Calculated properties

crystal & case & functional & remark & log10(r$_{net}$ / s⁻¹) per site at 150 °C, competing reactions neglected & log10(r$_{net}$ / s⁻¹) per site at 250 °C, competing reactions neglected & log10(r$_{net}$ / s⁻¹) per site at 350 °C, competing reactions neglected & log10(r$_{net}$ / s⁻¹) per site at 450 °C, competing reactions neglected \\
\hline
a-SiO$_2$ slab with 4.1 surface OH per nm² & reaction O-H* + Si(nBu)(OH)3 → O-Si(nBu)(OH)2* + H2O (Si(nBu)(OH)3 = butyltrihydroxysilane), 1.45 nm² supercell, gas pressure 10 Pa & transition-state theory on optB88-vdW//r2SCAN+rVV10 & r2SCAN+rVV10 missed its lab check on sticking probabilities; one patch of a glass that a learned potential made; the slab has a lower form; with estimated vibrations & -2.8 & -1.5 & -1.9 & -2.1 \\